[r²SCAN] ordered AgIn0.5Ga0.5O2 (Pnnm, no. 58) (remark: doubtful): harmonic average of the effective mass of holes over crystal directions = 1.255 m0
[DFT-LDA] AlAsSiSe (P3m1): harmonic average of the effective mass of holes over crystal directions = 0.284 m0, Voigt–Reuss–Hill shear modulus = 19.54 GPa, modulus of elasticity (Hill average) = 48.97 GPa, elastic stiffness c11 = 119.4 GPa, elastic stiffness c12 = 28.93 GPa